First-principles data

- ZrIn2Al (1 0 0) [I4/mmm], slab thickness = 8.2 Å: DFT (r2SCAN) (remark: doubtful) density of states within about 0.2 eV of the Fermi energy 0.689 states/eV per atom
- SrMgZnGa2 (1 0 0) [I-4m2], slab thickness = 6.5 Å: HSE12s density of states within about 0.2 eV of the Fermi energy 0.534 states/eV per atom
- Hf4TiC2N3 (0 0 1) [Immm], slab thickness = 7.9 Å: DFT (PBEsol) E_surf 4.2 J m-2
- orthorhombic EuCoO3 (0 0 1), slab thickness = 10.5 Å: hybrid DFT (HSE06) maximum local spin moment 5.998 μ_B
- Mg6YAg4 [P-6m2], neutral vacant Mg site (Va(Mg)) (13-fold site), cell size N_atoms = 33: DFT (r2SCAN) density of states within about 0.4 eV of the Fermi energy 0.412 states/eV per atom
- Li2AgTlCl6 [R3], Ti replacing Tl (Ti(Tl)), on 1 of 4 sublattice sites: r²SCAN+D3(BJ)-ATM ΔE_sub -3.9 eV
- CrMnFeGa [F-43m]: HSE12s density of states within about 0.4 eV of the Fermi energy 0.055 states/eV per atom
- LaRuNAs (1 0 0) [P4/nmm], slab thickness = 4.0 Å: DFT (r2SCAN) density of states within about 0.2 eV of the Fermi energy 0.626 states/eV per atom
- Cr5Fe3 [Cmmm], (010) surface, 7.9 Å film: r²SCAN+rVV10 (remark: doubtful: the reference from which the result counts may be unsound) E_surf 3.0 J m-2
- PtAgCu2 [I4/mmm], Au substituting for Cu, 1 in 16: DFT (r2SCAN) cell length a 4.036 Å, c lattice constant 6.899 Å, average distance from the dopant site to its 12 nearest neighbors 2.770 Å, change in cell volume per atom 1.614 %
- C15 EuIr2: DFT (PBEsol) E_form -0.6 eV atom⁻¹
- MnAl5 [P2_1/m], Sn replacing Al (Sn(Al)) (site 4 of 4), on 1 of 30 sublattice sites: DFT (PBEsol) density of states within about 0.4 eV of the Fermi energy 0.517 states/eV per atom
- B2PSb [R3m], neutral vacant Sb site (Va(Sb)) (site 1 of 2), cell size N_atoms = 32: DFT (r2SCAN) mean outward displacement of first-shell atoms from the defect site 0.234 Å, maximum host-atom displacement Δr_max 0.256 Å
- Cd3SnSe4 [I-42m], Li replacing Sn (Li(Sn)), on 1 of 4 sublattice sites: DFT (r2SCAN) (remark: doubtful) total magnetization of the cell 0.111 μ_B, maximum local spin moment 0.069 μ_B
- Al4ZrTi2O12 [R-3]: DFT (r2SCAN) mh* (harmonic average over directions) 1.648 m₀, enthalpy of mixing ΔH_mix from the R-3 end members Al4Ti3O12 and Al4Zr3O12 -30.41 meV per atom
- WMo2Se4Te2 [Cm], sheet, 2 layers: HSE06+D3(BJ) (remark: doubtful) ionization potential 5.8 eV